formula & space group & method & result & experimental value \\
\hline
CuBe4CoO6 & P-3m1 & r2SCAN+U & crystallographic density D_x 4.51 g/cm3; formation energy with respect to competing phases 18 meV/atom & - \\
CaMg2Bi2 & P-3m1 & r²SCAN & crystallographic density D_x 5.59 g/cm3; formation energy with respect to competing phases -92 meV/atom; cohesion energy 2.72 eV per atom & density = 5.8 g/cm³ (Al2CaSi2 type, direct density measurement) \\